* InAsTe3 (R3m): r2SCAN+rVV10 density 5.84 g/cm³, energy above competing phases 62 meV/atom, cohesive energy 2.80 eV/atom
* Na24LaEr7Br48 (P-1): r2SCAN+rVV10 formation energy -1.9 eV/atom
* Ga2Fe6B (P-62m): DFT (r2SCAN) density 7.74 g/cm³, energy above competing phases 20 meV/atom, cohesive energy 4.57 eV/atom, states at Fermi level 0.63 per eV per atom
* Zr2Hf2O (P4/mmm), F interstitial: DFT (LDA) binding energy of one added F atom 3.69 eV, volume that one added F atom takes up 3.9 Å³, change of the cell's net moment with one F atom added 0.00 μB
* Zn5TeS4 (I-4m2), (101) surface: r2SCAN+rVV10 (remark: may be polar) surface energy 0.7 J/m2
* ZnAg2GeS4 (I-42m): DFT (r2SCAN) net magnetic moment 0.0 μB/atom
* Al2Cu2Te3Se (C2): hybrid DFT (HSE06) computed band gap 2.0 eV
* SnAuAg6(0 2 1) (Pmm2): r2SCAN+rVV10 surface energy 1.1 J/m2
* Ba4P3 (Pbam): hybrid DFT (HSE06) computed band gap 1.4 eV
* OsTcTi2(3 1 1) (Fm-3m): DFT (r2SCAN) work function 3.8 eV
* Ru16MnCa7O48 (P-31m): DFT (r2SCAN) density 5.05 g/cm³, energy above competing phases 29 meV/atom, cohesive energy 5.14 eV/atom
* monazite-type praseodymium vanadate: the study of doping limits (r2SCAN, against HSE06's band edges) p-type doping limit above the valence-band top 1.75 eV, n-type doping limit below the conduction-band bottom 0.161 eV
* ZnNi4Ca (Cmmm): DFT (r2SCAN) density 6.79 g/cm³, energy above competing phases -3 meV/atom, cohesive energy 3.86 eV/atom, states at Fermi level 0.73 per eV per atom
* V2TiC2 (Immm): DFT (r2SCAN) bulk modulus 213 GPa
* ZnTa4B(2 2 1) (P4/nbm): DFT (r2SCAN) surface energy 3.0 J/m2
* Mn3B2 (P4/mbm): DFT (r2SCAN) density 7.00 g/cm³, energy above competing phases 78 meV/atom, cohesive energy 4.71 eV/atom, states at Fermi level 0.58 per eV per atom
* SrEu4O5 (I4/m): DFT (r2SCAN) bulk modulus 102 GPa
* NiSi16N31(13-41) (R3): DFT (r2SCAN) surface energy 1.9 J/m2
* Ti5CaO11(0 1 0) (P2_1/c): DFT (r2SCAN) surface energy 1.1 J/m2
* Pd6Si (Cmcm): DFT (r2SCAN) (remark: +0.46 eV on another face) adsorption energy of O by r2SCAN 1.14 eV
* Zr4Sb3 (I-43d): DFT (r2SCAN) bulk modulus 111 GPa
* V3Ga2C (P4132), interstitial Si: DFT (r2SCAN) change of the cell's net moment with one Si atom added 0.00 μB
* Fe8MgCa4O17 (P1): r2SCAN+U+rVV10 bulk modulus 157 GPa
* Ga3Nb2Ti3(0001) (P6_3/mcm): DFT (r2SCAN) work function 3.7 eV
* zirconium digermanide (Cmcm): DFT (r2SCAN) bulk modulus 117 GPa
* Ga16Rh7Hf6 (Fm-3m): DFT (r2SCAN) mean energy of a set of vacancies 0.66 eV
* Al2Fe3V (Cmmm): DFT (r2SCAN) surface energy of the lowest termination of the easiest face 1.68 J/m²
* Zn2Ni(BC4N4)3(CN)4 (P3m1): hybrid DFT (HSE06) computed band gap 2.9 eV
* discandium trisulfide (Fddd): QSGW with the vertex band gap by QSGW with the vertex 2.53 eV, least direct gap by QSGW with the vertex 2.56 eV; vs measured: band gap 2.8 eV, band gap 2.78 eV
* Ti4UN4 (I4/m): DFT (r2SCAN) shear modulus 133 GPa, Young's modulus 331 GPa
* Al6Ge5 (R-3c): QSGW with the vertex band gap by QSGW with the vertex 0.89 eV, least direct gap by QSGW with the vertex 1.15 eV
* TaAg3S4(3 1 1) (P-43m): DFT (r2SCAN) (remark: may be polar) surface energy 0.5 J/m2